Calculated properties

Compound & Space group & System & Theory & Result \\
\hline
RbGaF$_{4}$ & Pmmn & - & r2SCAN & enthalpy of formation -3.02 eV per atom \\
CaHgF$_{4}$ & P4/mmm & - & r2SCAN & enthalpy of formation -2.93 eV per atom \\
ZnNiO$_{2}$ & P4/mmm & - & HSE06 & calculated E$_{g}$ (direct) 3.23 eV \\
LiLuO$_{2}$ & I4$_{1}$/amd & - & r2SCAN & ε$_{∞}$ (r2SCAN) 3.62 \\
RbK3O2 & P-4m2 & - & r2SCAN & ρ$_{calc}$ 2.88 g/cm3; formation energy ΔE$_{cp}$ relative to the most competing phases 9 meV atom⁻¹; cohesive energy 2.63 eV per atom \\
GdLuCo2O6 & Pmc21 & - & r2SCAN & maximum on-site magnetic moment 6.84 μB; μ_0M_s 0.80 T; energy of the lowest non-ferromagnetic order relative to the ferromagnetic state -1 meV per magnetic atom \\
BaGe$_{2}$P$_{2}$ & I4$_{1}$/amd & - & r2SCAN & shear modulus μ 38 GPa; Young's modulus E 92 GPa \\
V3NiSb4 & Pma2 & - & r2SCAN & maximum on-site magnetic moment 2.18 μB; μ_0M_s 0.00 T; magnitude of the spin polarization at the Fermi level 0.0 %; energy of the lowest non-ferromagnetic order relative to the ferromagnetic state -216.7 meV per magnetic atom \\
Cu$_{4}$Mn$_{5}$F$_{18}$ & P1 & - & r2SCAN & total magnetic moment per atom 0.78 Bohr magnetons per atom \\
K$_{2}$Co$_{2}$O$_{5}$ & C2/c & transition: Néel & r2SCAN+U fit to orders, mean field & Néel temperature in the mean-field approximation from a fit to the energies of magnetic configurations 1876 K \\
BaPH & P21/m & - & r2SCAN+rVV10 & total magnetic moment per atom 0.00 Bohr magnetons per atom \\
Na2HgCl4 & Imma & - & TASK & calculated TASK lowest direct band gap minus fundamental band gap 0.00 eV \\
Na2TiF6 & P321 & - & r2SCAN & calculated E$_{g}$ (direct) 5.55 eV \\
MnFeN$_{2}$ & P$\bar{4}$m2 & - & r2SCAN & mean atomic volume 10.8 Å3/atom \\
CuSiNS & Pca2$_{1}$ & - & HSE06 & calculated VBM–CBM gap 3.02 eV \\
LuPt$_{2}$Si$_{2}$ & C2/m & - & r2SCAN & total magnetic moment per atom 0.00 Bohr magnetons per atom \\